{"formula": "GeHf5N8", "sg": "I-4", "xc": "PET-MAD-S 1.6 (machine-learned potential)", "volume per atom [A^3/atom]": 13}
{"formula": "hexagonal MoGa2", "sg": "P63/mmc", "xc": "PW91", "DOS within ~0.4 eV of E_F [states/eV per atom]": 0.697}